Computed values

Within r²SCAN, boron on the silicon sublattice at the Si core of a basal 90° Shockley partial in SiC (P63mc, hexagonal) (4H polytype, Burgers vector 1/3⟨1-100⟩, line along ⟨11-20⟩, glide plane (0001), core structure: glide set, with the double-period reconstruction, one defect per 12.3 Å of line) (remark: not checked against measurements) is found to have a +1/0 charge-state transition energy at the dislocation core, referenced to the bulk valence band edge of 1.36 eV, a 0/-1 charge-state transition energy at the dislocation core, referenced to the bulk valence band edge of 1.44 eV and a 0/-1 charge-state transition energy in the bulk crystal, away from the dislocation, referenced to the bulk valence band edge of 0.12 eV. Within harmonic transition-state theory on optB88-vdW//rev-vdW-DF2, the surface reaction Rh(CO)2_ads → Rh(CO)_ads + CO_ads over Rh(211) (remark: the same calculation in rev-vdW-DF2 missed its lab check on barriers) is found to have a log10 of the forward rate constant in s⁻¹ at 200 °C of 10.5, a log10 of the forward rate constant in s⁻¹ at 300 °C of 10.9, a log10 of the forward rate constant in s⁻¹ at 400 °C of 11.1 and a log₁₀(k_−1/s⁻¹), reverse step, per site with θ = 1 for each reacting adsorbate, T = 300 °C of 9.6. a free-standing (011) film of 8 cation layers cut from monoclinic (P21/c) HfO2 (with 3 × (O replaced by NH) on each face per 37 Å² cell) was studied in one-shot HSE06 on r²SCAN+rVV10 orbitals and geometries (remark: not checked against measurements; sensitive to the arrangement of H; the k-mesh can miss a band edge), where its ionisation energy I (mean of top and bottom faces) equals 5.97 eV, its mean of the top- and bottom-surface EAs equals 1.17 eV and its calculated energy gap (counting any surface states) equals 4.80 eV. Within LAK on r²SCAN geometries, a Ga atom (neighbours O at 1.88, 1.88 and 1.92 Å; H at 1.66 Å; nearest metal In at 2.96 Å; 1.66 Å from the defect) at an O vacancy holding one H (charge 0; as H on metal; the missing O was bonded to 2 In, 1 Ga and 1 Zn; nearest metals Ga at 1.9 Å, In at 2.4 Å, Zn at 2.5 Å, In at 2.6 Å and In at 3.6 Å) in non-crystalline In–Ga–Zn oxide with [In]:[Ga]:[Zn] = 3:2:1 (remark: not checked against measurements; a learned potential made the glass; it may ionize in a larger cell; the isotropic part lacks core polarization; this form is never the stable one in HSE06) is found to have an isotropic ⁶⁹Ga hyperfine interaction A_iso of -112 MHz, a smallest-magnitude ⁶⁹Ga A-tensor principal value of -73.0 MHz, an intermediate-magnitude ⁶⁹Ga A-tensor principal component of -129 MHz and a ⁶⁹Ga hyperfine tensor eigenvalue of greatest magnitude of -134 MHz. Within rev-vdW-DF2 on r²SCAN+rVV10 geometries, the reaction B-C + NH3 → B-NH2 + H-C of one molecule with one B-C bond in SiBCN (amorphous, 8 at% H, model formula Si28B24N54C8H10) (at one 1.64 Å bond picked for a low transition state and for a low product, with the attacked B bonded to 1 N and 2 C, and the leaving C to 2 B and 2 Si at angles of 91°, 117° and 121° to the bond) (remark: not checked against measurements; the glass is a bond-switching model; this glass's gap and easiest reactions may be those of defects) is found to have a pre-reaction complex (PRC) formation energy from the free gas molecule and the empty glass host of -1.21 eV. substitutional Si on the W site in amorphous W4N (mean of the per-site values) was studied in RPBE on r²SCAN geometries (remark: not checked against measurements; a learned potential made the glass; sites were chosen for an easy hop of the host's atom), where its binding energy to a neighboring W vacancy (positive = attractive) equals 0.09 eV, its barrier to jump into a neighbouring W vacancy equals 0.45 eV and its ΔEa vs W self-diffusion, vacancy hop (barrier difference − binding) equals -0.37 eV. Within r²SCAN+rVV10, wurtzite GaN alloyed with Nd at 16.7% of the cation sites (σ = 0, single SQS configuration, Ga40Nd8N48) (remark: not checked against measurements) is found to have a longitudinal wave velocity along the c axis at constant electric displacement of 6.86 km s⁻¹. substitutional Cl at the O site in low-density amorphous InGaZnO4 (ρ = 5.53 g/cm³) (O site originally coordinated by Ga (1.85 Å), Zn (1.93 Å) and In (2.14 Å), EF at the CBM, referenced to ½Cl2 and ½O2) was studied in DD-PBE0 (remark: a learned potential made the glass; not checked against measurements; one site in one model; includes a lasting rearrangement of the glass), where its formation energy of the defect in the +1 charge state equals 1.61 eV. polar orthorhombic (Pca21) ZrO2 with In on 6.25% of the cation sites and compensating vacancies on 1.56% of the O sites ((111) film at 0% biaxial strain, one quasi-random Zr30In2O63 cell) was studied in r²SCAN (remark: not checked against measurements), where its a lattice parameter equals 5.293 angstrom, its cell length b equals 5.080 angstrom and its lattice parameter c equals 5.109 angstrom. CF4/θ-TaN(0001), bare Ta termination (molecularly adsorbed at 1.12 per nm²) was studied in rev-vdW-DF2 (remark: the same calculation in r2SCAN+rVV10 missed its lab check; the surface is metastable, as it has a lower form), where its ΔE_ads (negative means binding) equals -0.13 eV. Within rev-vdW-DF2, Ag_Ni in NiSi2(111) (Si-terminated, site depth 3.8 Å) (remark: this method missed its lab check on pure metals; metastable, as a structure with a displaced host atom lies lower) is found to have a substitution energy of Ag for Ni relative to solid Ag and ferromagnetic bulk Ni of 3.30 eV. Sn_Co at the prismatic ⟨a⟩ edge dislocation in Co (P63/mmc, hexagonal) (b = 1/3⟨11-20⟩, line direction [0001], slip plane (1-100), one defect per 8.2 Å of dislocation line) was studied in RPBE (remark: the same calculation in r2SCAN missed its lab check in other metals), where its binding energy to the dislocation (positive = attractive) equals 1.14 eV. gaseous ZnH(tBu) (name: (tert-butyl)hydridozinc) was studied in binary-encounter-Bethe (BEB) theory on Hartree-Fock orbitals with an ωB97M-V threshold (remark: not checked against measurements), where its maximum total ionisation cross section by electron impact equals 14.1 Å² and its peak position of the electron-impact ionization cross section equals 75 eV. A C atom (bonded to 3 H and B; C-B 1.64 Å) of intact adsorbed BMe3 on O(2×2)/Ru(0001) surface with hcp-site O at 1/4 ML coverage (adsorption density 0.99 nm⁻²) was studied in r²SCAN ΔSCF on r²SCAN+rVV10 geometries (remark: its lab check passed, but had no case like this), where its C 1s core-level binding energy (CLBE, Fermi-level reference, aligned to one measured peak) equals 282.67 eV. Within r²SCAN+rVV10 + transition-state theory with a kT/h prefactor, intact Ga–O bond near the amorphous Al2O3/amorphous InGaZnO4 interface (2.3 Å into the amorphous InGaZnO4 from interface 1, total charge 0, reaction: among the atoms of Ga-O + HF, a step that breaks Ga-O and O-H and forms O-H) (remark: one path at one site in one model; a more direct path may be much lower; not checked against measurements) is found to have a log10 of the zero-point-energy-corrected forward reaction frequency in Hz (s⁻¹) at 125 °C of 7.9, a log10 of the zero-point-energy-corrected forward reaction frequency in Hz (s⁻¹) at 400 °C of 10.2, a log10(k_rev/s⁻¹) with zero-point energy correction at 125 °C of 6.1 and a log10(k_rev/s⁻¹) with zero-point energy correction at 400 °C of 9.1. The ligand transfer F* + Hacac → acac* + HF, which hands acac to a top Si atom (originally bonded to 3 O and 1 F) on amorphous SiO2 with 4.1 F per nm² (1.45 nm² cell) was studied in transition-state theory on r²SCAN+rVV10 (remark: this method missed its lab check on barriers; a higher saddle may lie on the way; one patch of a glass that a learned potential made), where its log10 of the reaction rate per free site (s⁻¹) from the gas at 1 Torr and 150 °C equals -5.2, its log10 of the reaction rate per free site (s⁻¹) from the gas at 1 Torr and 250 °C equals -4.3, its log10 of the reaction rate per free site (s⁻¹) from the gas at 1 Torr and 350 °C equals -3.7, its log10 of the first-order rate constant in s⁻¹ for reaction of the adsorbed reactant at 150 °C equals -0.5, its log10 of the first-order rate constant in s⁻¹ for reaction of the adsorbed reactant at 250 °C equals 1.8 and its log10 of the first-order rate constant in s⁻¹ for reaction of the adsorbed reactant at 350 °C equals 3.3. Within rev-vdW-DF2//r²SCAN+rVV10, the reaction [C6H4S]H* + RuO4 → [C6H4S]ORuO2(OH)* at a full inhibitor layer of benzenethiol (bound by PhSH + NH2* → C6H5S* + NH3; 3.4 per nm²), less one molecule per cell, on amorphous Si3N4 with 4.3 NH2 and 4.3 NH per nm² (1.16 nm² cell) (remark: not checked against measurements; from a constrained structure, not a true saddle; its edge-sharing tetrahedra may be unusually reactive; one patch of a glass that a learned potential made; the slab has a lower form; the true top may be higher) is found to have a transition-state level, with the zero of energy at the separated reactants of 0.30 eV and a transition-state energy relative to the adsorbed state of 0.70 eV. the reaction GaCl2(OCH2CF3)(g) + e⁻ → GaCl2⁺(g) + OCH2CF3(g) + 2e⁻ was studied in ωB97M-V//ωB97X-D3(BJ) (remark: not checked against measurements), where its minimum energy thermochemically required for the reaction at 0 K equals 11.87 eV. Within HSE06 + Boltzmann transport with a constant mean free path, PtGa (P213, cubic) (cell and coordinates from the r²SCAN meta-GGA) (remark: the same calculation in r2SCAN missed its lab check) is found to have an apparent carrier conc. n_Hall at 295 K (from magnitude of avg. RH) of 0.474 ×10²² cm⁻³ and a Hall mobility per nm of mean free path at 295 K of 4.92 cm²/Vs. parallel-stacked bilayer InSe halfway between the AbbA BccB and AbbA CaaC stackings (stacking written from the bottom layer up, anion sites capitalized) was studied in optB86b-vdW (remark: not checked against measurements; sensitive to the choice of valence shells), where its total energy minus that of the AbbA BccB stacking sequence equals 20.05 meV per unit cell and its interlayer separation measured between the facing planes of atoms equals 3.154 angstrom. Within optB88-vdW//rev-vdW-DF2, N2H4* dissociation to NH2NH* and H* on the Mo/N termination of β-Mo2N(001) (remark: not checked against measurements) is found to have an energy of reaction with all species adsorbed separately of -0.63 eV. Within ωB97X-D3(BJ), gaseous ScCp2I is found to have a magnitude of the dipole moment of 4.42 D. Within optB88-vdW//rev-vdW-DF2, MoBr4(g) + 4/3 SiH3CH3(g) → Mo(s) + 4/3 SiBr3CH3(g) + 2 H2(g) (remark: this method missed its lab check, putting depositions too far uphill) is found to have a ΔE_elec of reaction of -2.25 eV, a reaction Gibbs energy at 200 °C with all gaseous species at partial pressures of 1 bar of -2.58 eV, a reaction Gibbs energy at 300 °C with all gaseous species at partial pressures of 1 bar of -2.63 eV and a reaction Gibbs energy at 400 °C with all gaseous species at partial pressures of 1 bar of -2.69 eV. Within PBEsol on rescaled r²SCAN geometries, an unsupported (111) film with a thickness of 4.01 nm, made of Al3Sc (Pm-3m, cubic) (17-layer slab at 300 K, current in the [10-1] direction) (remark: not checked against measurements) is found to have a ballistic conductance per unit width at E − EF = -0.2 eV of 22.2 G₀/nm, a ballistic conductance per unit width at E − EF = -0.1 eV of 21.3 G₀/nm, a ballistic conductance per unit width at E − EF = +0.1 eV of 19.8 G₀/nm and a ballistic conductance per unit width at E − EF = +0.2 eV of 19.6 G₀/nm.